Computed values

GdAgS₂ (space group R3̄m, rhombohedral) was studied in HSE06 hybrid DFT, where its theoretical band gap equals 2.75 eV. Within HSE06 hybrid DFT, NaTbO2 (space group Imma) is found to have a theoretical band gap of 3.08 eV. Within rev-vdW-DF2, SrAg₂SeTe (space group P3m1, trigonal) is found to have a lowest optical phonon at the zone centre (negative if imaginary) of 41.08 cm⁻¹. HgCd4Se2Te3 (space group R3m) was studied in r2SCAN meta-GGA, where its volume equals 32.7 Å³/atom.